Calculated properties

We ran DFT (r2SCAN) on Ba2YCu3O6F [Pmmm] and found that its Neel temperature is 230 K, its mean field temperature is 385 K, its Curie Weiss temperature is -316 K, its magnon bandwidth is 424 meV, its fastest magnon speed is 170 km/s and its slowest magnon speed is 47 km/s.
We ran r²SCAN+U+rVV10 on H₈N₂O₈P₂V [P4bm] and found that its Neel temperature is 1.1 K, its mean field temperature is 2.6 K, its Curie Weiss temperature is -3.2 K, its magnon bandwidth is 1.3 meV, its fastest magnon speed is 0.85 km/s and its slowest magnon speed is 0.06 km/s.
We ran r²SCAN+U on CuMgSi2O6 [C2/c] and found that its Neel temperature is 10 K, its mean field temperature is 16 K, its Curie Weiss temperature is 1.9 K, its magnon bandwidth is 13 meV, its fastest magnon speed is 2.8 km/s and its slowest magnon speed is 1.5 km/s.
When Ba₂Cu₃LiO₆ [Fmmm] is calculated with DFT (r2SCAN), the Neel temperature is 19 K, the mean field temperature is 76 K, the Curie Weiss temperature is 47 K, the magnon bandwidth is 71 meV and the fastest magnon speed is 3.7 km/s.